{"formula": "PuRu", "sg": "Pm-3m", "xc": "PBEsol+SOC", "remark": "doubtful", "DOS within ~0.2 eV of EF [states/eV per atom]": 2.433, "largest local spin magnetic moment μ_spin [μ_B]": 4.218, "maximum absolute local orbital moment [μ_B]": 1.855}
{"formula": "ZrMn6GaSn5", "sg": "P-6m2", "case": "on the lattice of ZrMn6GaPb5", "xc": "r²SCAN", "average nearest-neighbor distance ⟨dNN⟩ [angstrom]": 2.884, "mean first-shell distance at the Sn site [angstrom]": 2.992}
{"formula": "ordered Ta0.3Nb0.7", "sg": "C2/m", "case": "biaxially strained by +0.5% in the (010) plane", "xc": "r²SCAN", "lattice parameter along the a axis [angstrom]": 13.70, "b-axis length [angstrom]": 4.639, "c lattice constant [angstrom]": 5.751, "ρ [g cm⁻³]": 10.96, "average nearest-neighbor distance ⟨dNN⟩ [angstrom]": 2.842, "shortest Ta–neighbor distance in the first coordination shell [angstrom]": 2.833}
{"formula": "Sc2TaCo2", "sg": "Cmmm", "xc": "PBEsol+DMFT", "calculated band gap [eV]": 0.0}
{"formula": "Ba3AsClBr2", "sg": "P4/mmm", "xc": "HSE", "calculated band gap [eV]": 1.6}
{"formula": "In3PbBi", "sg": "P21/m", "xc": "HSE", "calculated band gap [eV]": 0.0}
{"formula": "Sc2CI2", "sg": "P-3m1", "xc": "SevenNet-l3i5+D3(BJ) (machine-learned potential)", "formation energy from the elements [eV per atom]": -1.2}
{"formula": "VNbCN", "sg": "C2/m", "xc": "PET-MAD-S 1.6 (machine-learned potential)", "lowest optical phonon frequency at Γ (imaginary shown as negative) [cm^-1]": 151.8}
{"formula": "Pb3V2O7", "sg": "I4/mmm", "xc": "GGA-PBEsol", "magnetic moment [μ_B/atom]": 0.0}
{"formula": "C2N2O3", "sg": "Pnma", "xc": "r2SCAN+D3(BJ)", "V/N [Å³/atom]": 14}
{"formula": "ordered Hg0.4Zn0.6S", "sg": "R3m", "xc": "HSE", "lattice parameter along the a axis [angstrom]": 3.960, "c lattice constant [angstrom]": 49.17, "ρ [g cm⁻³]": 5.650, "average nearest-neighbor distance ⟨dNN⟩ [angstrom]": 2.389, "shortest S–neighbor distance in the first coordination shell [angstrom]": 2.334, "longest S bond length in the first coordination shell [angstrom]": 2.529}
{"formula": "TiW3S6Se2", "sg": "R-3m", "xc": "DFT-LDA", "remark": "doubtful: it includes the strain energy of another functional's geometry", "formation energy from the elements [eV per atom]": -0.8}